Computed values

## a 4-atom Fe cluster on α-cristobalite SiO2(101) with 4.9 F per nm², lowest heaped or upright form
r2SCAN+rVV10 results
shortest Fe-Fe distance in the cluster: 2.22 Å
d_min to surface O: 2.03 Å
net atomic charge summed over the cluster, Bader method: 1.05 e
net Hirshfeld spin moment of the cluster: 11.9 μB
adhesion energy relative to the free cluster frozen in its supported geometry (positive = bound): 0.96 eV

## a 2-atom Fe cluster on Ir(111), lowest flat-lying form
r2SCAN+rVV10 results
shortest Fe-Fe distance in the cluster: 2.69 Å
d_min to surface Ir: 2.43 Å
net atomic charge summed over the cluster, Bader method: 1.15 e
net Hirshfeld spin moment of the cluster: 7.0 μB
adhesion energy relative to the free cluster frozen in its supported geometry (positive = bound): 7.55 eV